At the DFT (PBEsol) level, Ca6TiO8 [Fm-3m] (remark: without LO-TO splitting) shows a highest-frequency Γ mode without LO–TO splitting of 577 cm^-1.